First-principles data

At the PET-OMat-S+D3(BJ) (machine-learned potential) level, a nanosheet of Sn2MgO3 in C2/m, No. 12 (2-layer stack) shows a cleaving energy of 0.38 J m⁻². According to PBE+D3(BJ), a nanosheet of HfSSe in P3m1, No. 156 (3-layer stack) has a cleaving energy of 0.44 J m⁻². At the PBE+D3(BJ) level, a nanosheet of In6Te3Se2S in Cm, No. 8 (2-layer stack) shows a cleaving energy of 0.32 J m⁻². According to PET-MAD-S 1.6 (machine-learned potential), a nanosheet of TiSSe in P-3m1, No. 164 (3-layer stack) (remark: doubtful: it includes the strain energy of another functional's geometry) has a cleaving energy of -0.02 J m⁻². According to r²SCAN+D3(BJ), a nanosheet of PtTe in R-3m, No. 166 (1 layer thick) has a cleaving energy of 0.77 J m⁻². At the PBE+D3(BJ) level, a nanosheet of 2H-SnS2 in P-3m1, No. 164 (1 layer thick) shows a cleaving energy of 0.32 J m⁻². At the PBE+D3(BJ) level, a nanosheet of GaInS2 in R3m, No. 160 (4-layer stack) shows a cleaving energy of 0.31 J m⁻². According to PET-MAD-S 1.6+D3(BJ) (machine-learned potential), a sheet of ScHO2 in Cmc21 (3 layers) has a cleaving energy of 0.94 J m⁻². At the r²SCAN+D3(BJ) level, a nanosheet of tungstenite (WS2) in P6_3/mmc, No. 194 (4-layer stack) shows a cleaving energy of 0.49 J m⁻². At the MACE-MPA-0+D3(BJ) (machine-learned potential) level, a nanosheet of Sb2Se3 in Pnma, No. 62 (2-layer stack) shows a cleaving energy of 0.50 J m⁻². According to vdW-DF-cx, a nanosheet of BP in P6_3/mmc, No. 194 (2-layer stack) has a cleaving energy of 0.48 J m⁻². According to r²SCAN+D4, a nanosheet of Tl2O in R-3m, No. 166 (1 layer thick) has a cleaving energy of 0.28 J m⁻².